Rb$_2$TlGe$_3$F$_9$ (space group P3c1, no. 158) by DFT (r2SCAN) → calculated band gap 4.4 eV
Li$_5$BiO$_5$ (space group C2/m, no. 12) by DD-r2SCANH with spin-orbit coupling → calculated band gap 4.3 eV
RbInH$_4$ (space group I4$_1$/a, no. 88) by G0W0 with spin-orbit coupling → calculated band gap 6.6 eV
CuAlTe$_2$ (copper aluminum telluride) (space group P$\bar{4}$m2, no. 115) by hybrid DFT (HSE06) → calculated band gap 1.6 eV [measured: CuAlTe2 (I-42d): band gap 2.06 eV (approximate)]
ReAlSi (space group C2, no. 5) by hybrid DFT (HSE06) → calculated band gap 0.9 eV
K$_3$Ti$_2$O$_4$F$_3$ (space group Fmm2, no. 42) by hybrid DFT (HSE06) → calculated band gap 3.4 eV
TiPN$_3$ (space group Amm2, no. 38) by hybrid DFT (HSE06) → calculated band gap 1.7 eV
Zr$_3$I$_2$Br$_4$ (space group Cm, no. 8), start: r²SCAN by GW (G₀W₀@r2SCAN) → calculated band gap 1.1 eV
LiUSiO$_5$ (space group P2$_1$/c, no. 14) by DFT (r2SCAN) → calculated band gap 1.8 eV
ZrV$_2$O$_7$ (zirconium vanadate) (space group R$\bar{3}$m, no. 166) by hybrid DFT (HSE06) → calculated band gap 4.0 eV [measured: ZrV2O7 (Pa-3): optical gap 2.05 eV (ceramic, 298 K, UV-vis absorption)]
RaZn$_2$P$_2$ (space group P$\bar{3}$m1, no. 164) by DD-r2SCANH with spin-orbit coupling → calculated band gap 1.3 eV
BaSr$_2$SiO (space group Imma, no. 74) by hybrid DFT (HSE06) → calculated band gap 0.6 eV
KWB$_3$O$_8$ (space group P1, no. 1) by hybrid DFT (HSE06) → calculated band gap 6.0 eV
K$_2$PaNbO$_6$ (space group Fm$\bar{3}$m, no. 225) by r2SCAN+rVV10 → calculated band gap 3.4 eV
Cs$_2$TlYCl$_6$ (space group Fm$\bar{3}$m, no. 225) by hybrid DFT (HSE06) → calculated band gap 5.0 eV
Li$_8$Pb$_5$ (space group I4/mmm, no. 139) by DFT (r2SCAN) → calculated band gap 0.0 eV